[r2SCAN on r2SCAN+rVV10 geometries] a free-standing (111) film of 5 cation layers cut from polar orthorhombic (Pca21) ZrO2, polar axis c, with 1 H2O taken up on each face per 46 Å² cell (remark: not checked against measurements): E(parent bulk) − E(monoclinic P21/c bulk) = 50.0 meV per cation